Simulation summary

formula	space group	functional	remark	result	observed
Sr₄Fe₆O₁₃	Iba2	hybrid DFT (HSE06)	-	largest local moment 3.84 Bohr magnetons; magnetization 0.00 T; energy gain of the FM state over the most stable alternative spin configuration -203 meV per magnetic atom	-
Sc₅ZrCo₄	Cm	DFT (r2SCAN)	-	largest local moment 1.03 Bohr magnetons; magnetization 0.00 T; magnitude of the spin polarization at the Fermi level 0.00 %; energy gain of the FM state over the most stable alternative spin configuration -26 meV per magnetic atom	-
Th6Mn23-type Zr₆Fe₂₃	-	DFT (r2SCAN)	-	largest local moment 2.81 Bohr magnetons; magnetization 1.45 T; magnitude of the spin polarization at the Fermi level 33 %; energy gain of the FM state over the most stable alternative spin configuration 63 meV per magnetic atom	-
antiperovskite tetramanganese nitride	Pm-3m	DFT (r2SCAN)	-	largest local moment 4.25 Bohr magnetons; magnetization 1.08 T; magnitude of the spin polarization at the Fermi level 19 %; energy gain of the FM state over the most stable alternative spin configuration -172 meV per magnetic atom	ordered moment 0.9 μB (for Mn, face-centre site), saturation magnetisation 0.23 T (cubic, 298 K)
MgZr₃Fe₈	R3m	DFT (r2SCAN)	-	largest local moment 2.50 Bohr magnetons; magnetization 0.96 T; magnitude of the spin polarization at the Fermi level 8 %; energy gain of the FM state over the most stable alternative spin configuration 31 meV per magnetic atom	-
Fe₃Ga₃Si₂	P-1	DFT (r2SCAN)	-	largest local moment 1.93 Bohr magnetons; magnetization 0.00 T; magnitude of the spin polarization at the Fermi level 0.00 %; energy gain of the FM state over the most stable alternative spin configuration -30 meV per magnetic atom	-
lanthanum monosilicide	Cmcm	DFT (r2SCAN)	the magnetic order is undecided	largest local moment 0.07 Bohr magnetons; magnetization 0.03 T; magnitude of the spin polarization at the Fermi level 19 %	-
manganese thiogallate	I-4	DFT (r2SCAN)	-	largest local moment 4.20 Bohr magnetons; magnetization 0.00 T; energy gain of the FM state over the most stable alternative spin configuration -7 meV per magnetic atom	-